Q: What does PBEsol against the same mixture relaxed again give for tetragonal ThGaSi (I41md) (compare: mixture)?
A: The formation energy with respect to competing phases (PBEsol) is 34 meV atom⁻¹.

Task: estimate the PBEsol against the same mixture relaxed again result for triclinic CuNiF7 (P-1) (compare: mixture).
Answer: formation energy with respect to competing phases (PBEsol) 9 meV atom⁻¹

Q: What does PBEsol against the same mixture relaxed again give for rhombohedral Fe7CoAlSn (R3m) (compare: mixture)?
A: The formation energy with respect to competing phases (PBEsol) is 20 meV atom⁻¹.

Q: What does PBEsol against the same mixture relaxed again give for Re4OsC (Pmm2) (compare: mixture)?
A: The formation energy with respect to competing phases (PBEsol) is 23 meV atom⁻¹.